crystal; symmetry; system; method; remark; lowest plasmon energy ħω_p (highest-conductivity or averaged polarization) [eV]
Pt2NiTi; P4/mmm, #123; wavelength: 633, thickness: 10; r²SCAN, for the best-conducting or the mean polarisation; above a zero of ε1 at 0.33 eV that is too damped to count; 22.12
NaLi3Cu2Sn2; R3m; -; r²SCAN, for the best-conducting or the mean polarisation; -; 2.14